Task: estimate the DFT (PBE) result for cubic NiBe5 (space group F-43m).
Answer: bulk modulus B_0 144 GPa